Computed values

We ran HSE06-D3(BJ)//r2SCAN+rVV10 on the reaction Si2Cl6(g) → SiCl3* + SiCl3* (dissociative adsorption; SiCl3 goes to the Si rest atom and SiCl3 to the Si adatom) at an adatom and the nearest rest atom (bare Si and bare Si) on 2×2 adatom structure of clean Si(111) (1.54 nm² surface cell) (remark: not checked against measurements) and found that its reaction energy (from the separated reactants to the product) is -2.99 eV.
When an In atom (neighbours O at 2.07, 2.09, 2.11, 2.20 and 2.23 Å; nearest metal In at 3.21 Å; 5.32 Å from the defect) at an O vacancy holding one H (charge 0; as H on metal; the missing O was bonded to 2 In and 2 Zn; nearest metals Zn at 2.0 Å, In at 2.1 Å, In at 2.1 Å, Zn at 3.2 Å and Zn at 3.5 Å) in amorphous In-Ga-Zn-O (In:Ga:Zn = 5:1:3) is calculated with DFT (r2SCAN) (remark: a learned potential made the glass; it may ionize in a larger cell; this form is never the stable one in HSE06), the net s spin on the atom (in its PAW sphere) is 0.003 electrons, the net p spin on the atom (in its PAW sphere) is 0.001 electrons and the net d spin on the atom (in its PAW sphere) is 0.001 electrons.